Simulation summary

r2SCAN gives the Ag-Al compound Ag13Al2 (space group P-1) a maximum ρλ over the transport axes of 13.0 ×10⁻¹⁶ Ω m². r2SCAN gives the manganese rhodium boride Mn2Rh6B (space group Fm-3m) a reflectance (λ = 450 nm) of 58 %, a reflectance (λ = 550 nm) of 61 %, a reflectance (λ = 633 nm) of 66 % and a reflectance (λ = 650 nm) of 68 %. r2SCAN gives the Mg-Pd-Zn compound Mg5PdZn2 (space group I4/mcm) a 4d-projected electron count per Pd site in the occupied bands of 9.7, an occupied Pd 4d band center relative to the Fermi level of -3.03 eV, a 3d-projected electron count per Zn site in the occupied bands of 10 and an occupied Zn 3d band center relative to the Fermi level of -7.72 eV. r2SCAN gives Ca4CuAgN2 (space group Amm2) an average volume per atom of 20 Å^3/atom. r2SCAN gives the Y-In-Ga compound Y4In5Ga2 (space group P2/m) an elastic tensor component C44 of 64.9 GPa, an elastic tensor component C55 of 19.0 GPa, an elastic tensor component C66 of 64.5 GPa, an elastic tensor component C15 of -14.5 GPa, an elastic tensor component C25 of -2.8 GPa and an elastic tensor component C35 of 7.5 GPa. r2SCAN predicts that the nickel germanide Ni3Ge (space group P6_3/mmc) has a reflectance (λ = 450 nm) of 52 %, a reflectance (λ = 550 nm) of 60 %, a reflectance (λ = 633 nm) of 60 % and a reflectance (λ = 650 nm) of 62 %. r2SCAN gives Tl-2212 (Tl2Ba2CaCu2O8) a DOS at the Fermi level (SOC included) of 0.09 per eV per atom. r2SCAN predicts that NaAc(SO4)2 (space group P-1) has a ΔEf of -2.3 eV/atom. r2SCAN predicts that the Ti-Mn-Co compound Ti3MnCo4 (space group R-3m) has a L* (CIELAB colour) of 78, a redness (a*) of -1, a b* value of -2 and a CIELAB chroma C* of 3. r2SCAN predicts that Mg5Pt4Au (space group P4/mmm) has a real permittivity ε′ at 633 nm of -13 and an imaginary permittivity ε″ at 633 nm of 17. r2SCAN predicts that the indium telluride In5Te (space group Cmmm) has a plasma frequency ωp of 5.74 eV, a Fermi velocity vF (rms) of 8.96 ×10⁵ m/s, a ρλ of 14.2 ×10⁻¹⁶ Ω m², a lowest plasma frequency ωp of 5.47 eV, a highest plasma frequency ωp in any direction of 6.24 eV and a resistivity × MFP along the best axis of 12.7 ×10⁻¹⁶ Ω m². r2SCAN predicts that the Ti-V-W compound TiVW (space group Imma) has a ΔEf of 0.0 eV/atom. r²SCAN+rVV10 predicts that the cesium protactinium uranium sulfide Cs4PaU3S12 (space group Im-3m) has a VB1–VB2 splitting in the spin channel of the VBM of 0.00 eV. r2SCAN gives the Mg-Ag-Al compound MgAgAl3 (space group P2_1/m) a 4d-projected electron count per Ag site in the occupied bands of 9.7, an occupied Ag 4d band center relative to the Fermi level of -6.32 eV, a 3p-projected electron count per Al site in the occupied bands of 2.4 and an occupied Al 3p band center relative to the Fermi level of -3.95 eV. r2SCAN predicts that the calcium yttrium palladium germanide CaYPd4Ge2 (space group P-6m2) has a ΔEf of -0.8 eV/atom. r2SCAN gives the lanthanum hafnium tantalum nitride LaHfTaN3 (space group P2_1/m) an Im ε_inter at ħω = 0.5 eV of 30, an Im ε_inter at ħω = 0.75 eV of 24, an Im ε_inter at ħω = 1 eV of 14, an Im ε_inter at ħω = 1.25 eV of 13, an Im ε_inter at ħω = 1.5 eV of 14 and an Im ε_inter at ħω = 2 eV of 9.1.